product complex for the gas-phase ligand-exchange reaction WH2Br3 + AlH3 → WH3Br2 + AlH2Br, S = 1/2 / ωB97X-D3(BJ) / order of the additional bromine-aluminum bond between the two reacting species from Mayer analysis: 0.93 / q_Hirshfeld (first reactant fragment): -0.13 e / fragment spin population of reactant 1: 0.96